clean (001) surface of C54-type TiSi2, reaction [C6H6N]* + MoCl5 → Cl* + [C6H6N]MoCl4 at a full inhibitor layer of aniline (bound by aniline → C6H6N* + H*; 4.5 per nm²), supercell area 1.57 nm², p_gas = 10 Pa by transition-state theory on optB88-vdW//r2SCAN+rVV10 (remark: not checked against measurements; from a constrained structure, not a true saddle; the slab has a lower form; with estimated vibrations) => log10 of the reverse rate constant in s⁻¹ (400 °C) 12.0, log10 of the reaction probability per collision (400 °C) -13.9